Simulation summary

With r2SCAN, we obtain for tetragonal Sr<sub>2</sub>Ni<sub>4</sub>GeP<sub>3</sub> (P4mm) (remark: metallic, and in good metals electrons carry most of the heat) a bulk modulus divided by modulus of rigidity of 1.70, a speed of sound (longitudinal) of 4.58 km s⁻¹, a transverse sound velocity of 2.63 km s⁻¹, an average acoustic velocity of 2.93 km s⁻¹, a Debye temperature of 339 K and a minimum lattice thermal conductivity of 0.83 W m-1 K-1.
With r2SCAN, we obtain for VPd2Au6 (C2/m) (remark: metallic, and in good metals electrons carry most of the heat) a bulk modulus divided by modulus of rigidity of 3.97, a speed of sound (longitudinal) of 3.60 km s⁻¹, a transverse sound velocity of 1.56 km s⁻¹, an average acoustic velocity of 1.76 km s⁻¹, a Debye temperature of 206 K and a minimum lattice thermal conductivity of 0.57 W m-1 K-1.
Calculations on hexagonal YZnSi (P-6m2) with r2SCAN (remark: metallic, and in good metals electrons carry most of the heat) yield a bulk modulus divided by modulus of rigidity of 1.28, a speed of sound (longitudinal) of 6.04 km s⁻¹, a transverse sound velocity of 3.74 km s⁻¹, an average acoustic velocity of 4.12 km s⁻¹, a Debye temperature of 455 K and a minimum lattice thermal conductivity of 1.0 W m-1 K-1.
Calculations on V2W5Mo5 (C2/m) with r2SCAN (remark: metallic, and in good metals electrons carry most of the heat) yield a bulk modulus divided by modulus of rigidity of 2.18, a speed of sound (longitudinal) of 5.78 km s⁻¹, a transverse sound velocity of 3.08 km s⁻¹, an average acoustic velocity of 3.44 km s⁻¹, a Debye temperature of 412 K and a minimum lattice thermal conductivity of 1.1 W m-1 K-1.